r2SCAN gives Ti3Nb3C2As2 (space group Cm) an average nearest-neighbor distance around Nb (CN = 2) of 2.169 Å and an average nearest-neighbor distance around Ti (CN = 2) of 2.191 Å.